Calculated properties

Within DFT (r2SCAN), the (010) surface of Pt2AuZn4 (Cmmm) (ending in AuZn2 over Pt) is found to have a work function of 4.8 eV. A (010)-oriented surface of La2Mg4RhIr (Amm2, orthorhombic) (La2Mg4RhIr termination above La2Mg4RhIr) was studied in DFT (r2SCAN), where its work function equals 3.1 eV. A (110)-oriented surface of NiCo2S4 (Fd-3m, cubic) (NiCoS2 termination above S) was studied in DFT (r2SCAN), where its work function equals 5.4 eV. Within DFT (r2SCAN), a (110)-oriented surface of Sc5SiS4 (I4/m, tetragonal) (ScS termination above ScS and ScSi) is found to have a work function of 2.7 eV. Within DFT (r2SCAN), a (011)-oriented surface of Mn3B4 (Immm, orthorhombic) (Mn termination above B) is found to have a work function of 3.9 eV. Within DFT (r2SCAN), a (211)-oriented surface of Y3Ni6Ga2 (Im-3m, cubic) (Ga (out of Ni6Ga2) termination above 2 Y, 2 Ni (out of 3 Ni) and 2 Ga) is found to have a work function of 3.7 eV. Within DFT (r2SCAN), a (111)-oriented surface of Ti6Ga2O (Fm-3m, cubic) (Ti3Ga termination above Ti3Ga) is found to have a work function of 4.3 eV. Within DFT (r2SCAN), a (001)-oriented surface of Sc11Si10 (I4/mmm, tetragonal) (Sc4Si8 termination above 4 Sc) is found to have a work function of 4.2 eV. A (100)-oriented surface of MnRu6Si5 (Cmmm, orthorhombic) (MnRu6Si5 termination above MnRu6Si5) was studied in DFT (r2SCAN), where its work function equals 4.8 eV. A (10-10)-oriented surface of Ti2AlN MAX phase (2 N termination above Ti2Al) was studied in DFT (r2SCAN), where its work function equals 4.8 eV. A (100)-oriented surface of YMgCu4 (F-43m, cubic) (Y termination above 2 Cu) was studied in DFT (r2SCAN), where its work function equals 2.8 eV. Within DFT (r2SCAN), a (103)-oriented surface of SrAg2InGe (Imm2, orthorhombic) (2 Ag termination above Sr) is found to have a work function of 3.7 eV.